DFT results

1. Ga3AlP4 [P-43m, #215], Au at the Ga position, ordered alloy, elemental reference states for all atomic chemical potentials: r2SCAN with HSE06 band edges (remark: not checked against measurements) formation energy with the Fermi level at midgap 2.25 eV, favored charge state for the Fermi level at the gap center -1 e